DFT results

Formula  Symmetry  Case  Theory  Remark  Result
HfZrO4  Pc  vacancy of Hf, polar orthorhombic phase, Hf and Zr in alternate (001) planes, charge -1, spin 1/2, about C1 symmetry, nucleus: O with 1 O at 1.32 Å, 1 Hf at 2.26 Å and 1 Zr at 2.42 Å, 1.32 Å from the atom with the most spin  HSE06  the state is in doubt  isotropic ¹⁷O hyperfine coupling a -38.3 MHz; axial ¹⁷O hyperfine coupling b (A∥ = a + 2b) -59.6 MHz; quadrupole coupling eQVzz/h of ¹⁷O -14.3 MHz; field-gradient asymmetry η 0.72; net spin on the atom (in its Voronoi cell) 0.331 electrons; net s spin on the atom (in its PAW sphere) 0.006 electrons
InGaZnO₄ (amorphous, quench rate = 270 K/ps)  -  O atom (bonded to 1 In, 1 Ga and 1 Zn; 2.98 Å from the defect) at an O vacancy (charge +2; the missing O was bonded to 2 In and 1 Ga; nearest metals Ga at 1.9 Å, In at 2.4 Å, In at 2.6 Å, Ga at 3.5 Å and Ga at 3.5 Å)  r2SCAN  not checked against measurements; a learned potential made the glass; without the cell's charged background, about 0.2 eV higher per unit of positive charge; with the core hole its sign may differ  initial-state O 1s binding-energy shift (relative to its element's mean in the defect-free film) 0.71 eV; initial-state O 1s binding-energy shift (relative to the same atom without the defect) 0.52 eV